First-principles data

With DFT (r2SCAN), we obtain for SrYSnSb3 (Cmcm) a volume per atom of 33.1 Å³ per atom.